First-principles data

antifluorite Mg2Si, substitutional Sb impurity at the Si site (SbSi), 1 in 16 / HSE / calculated largest spacing between adjacent energy levels near the Fermi level 0.457 eV / calculated HOMO-LUMO energy gap ΔEHL 0.000 eV [experimental value: undoped Mg2Si (cubic, Fm-3m): band gap 0.77 eV]
SrBa3Se3Te in Immm / PET-OMAD-S (machine-learned potential) / formation enthalpy -1.94 eV per atom
TiZr2S6 in P-3m1, neutral Zr vacancy defect (VZr), 36-atom cell / B3PW91 (remark: doubtful) / M_tot per cell 0.500 μ_B / highest spin magnetic moment among all atomic sites 0.077 μ_B
Cu3Ni3Ti2(10-10) surface in R32, 5.9 Å film / GGA-PBEsol / surface energy σ 2.30 J m⁻²
Hf4C3N(110) surface in P4/mmm, 11.4 Å film / PET-MAD-S 1.6 (machine-learned potential) / surface energy σ 1.72 J m⁻²
ScAcO3 in Imma, substitutional Sr impurity at the Ac site (SrAc), 1 in 8 / HISS / calculated largest spacing between adjacent energy levels near the Fermi level 6.515 eV / calculated HOMO-LUMO energy gap ΔEHL 0.000 eV / M_tot per cell 1 μ_B / highest spin magnetic moment among all atomic sites 0.114 μ_B
CdHg2ZnS4 in I-42m / Stillinger-Weber (force field) / Voigt–Reuss–Hill shear modulus 26.70 GPa / Hill-averaged Young's modulus 70.67 GPa / stiffness matrix element C11 93.79 GPa / stiffness matrix element C12 51.16 GPa / stiffness matrix element C13 53.08 GPa / stiffness matrix element C33 98.94 GPa
BaZn2AsSb in P4/nmm, (100) surface, 4.8 Å film / optB88-vdW / density of states N(E) averaged over approximately EF ± 0.2 eV 0.344 states/eV per atom
Ga3ZnRh4Sr2 in C222, substitutional Tl impurity at the Ga site (TlGa) (4-fold site), 1 in 9 / vdW-DF2 / density of states N(E) averaged over approximately EF ± 0.4 eV 0.364 states/eV per atom
Sb8Se3 in C2/m, substitutional S impurity at the Se site (SSe) (3-fold site), 1 in 9 / r2SCAN+D3(BJ) / substitutional energy 0.01 eV
ScPoBr in Pmmn, atomically thin sheet, 2 layers / HSEsol / calculated bandgap energy 0.83 eV
V6Ta7(10-11) surface in R-3m, 4.3 Å film / HSE / calculated bandgap energy 0.00 eV
In2AsPS2 in Pm / GGA-PBEsol / density of states N(E) averaged over approximately EF ± 0.4 eV 0.120 states/eV per atom / mixing energy relative to InAsS and InPS in the P21/m structure 0.767 meV per atom
CdH2F4 in Fddd / r²SCAN / strong-absorption onset (α = 10 μm⁻¹) 6.759 eV / reflectivity at 589 nm 3.384 % / index of refraction at 589 nm 1.451 / extinction coefficient at 589 nm 0.000 / index of refraction at 193 nm 1.674 / extinction coefficient at 193 nm 0.098
IrRuZrSc in F-43m / PET-OMAD-S (machine-learned potential) (remark: without LO-TO splitting) / ω_max(Γ) 265 cm-1
VGe2 in P6_222 / PBEsol+DMFT / largest paramagnetic-state d-shell local moment at long times 0.321 μ_B / largest instantaneous d-electron local moment 1.911 μ_B / quasiparticle mass enhancement 1/Z 1.304
Bi2Si2O7 in C2/m / r²SCAN / lattice parameter a 7.094 Å / length of lattice vector b 9.268 Å / lattice constant c 4.714 Å
BiNiAu in F-43m, substitutional Ag impurity at the Ni site (AgNi), 1 in 8 / TPSS / density of states N(E) averaged over approximately EF ± 0.4 eV 0.479 states/eV per atom
ZnHf4Mg(110) surface in P4/mmm, 8.9 Å film / vdW-DF-cx (remark: doubtful: it includes the strain energy of another functional's geometry) / surface energy σ 2.11 J m⁻²
SnIn(11-20) surface in P-6m2, 19.4 Å film / HSE12 (remark: doubtful) / density of states N(E) averaged over approximately EF ± 0.2 eV 0.482 states/eV per atom
Ga5VTi4(110) surface in P4/mmm, 7.7 Å film / HSE / work function φ 4.15 eV
CoFe4Zr5(101) surface in P4/mmm, 9.2 Å film / GGA-PBEsol / density of states N(E) averaged over approximately EF ± 0.2 eV 0.976 states/eV per atom / spin polarization near the Fermi level -3.91 % / highest spin magnetic moment among all atomic sites 2.315 μ_B
α-MoB2 in P6/mmm / HISS / density of states N(E) averaged over approximately EF ± 0.4 eV 0.381 states/eV per atom
KAg3Te2 in C2/m, (110) surface, 4.3 Å film / r²SCAN / electron affinity 2.44 eV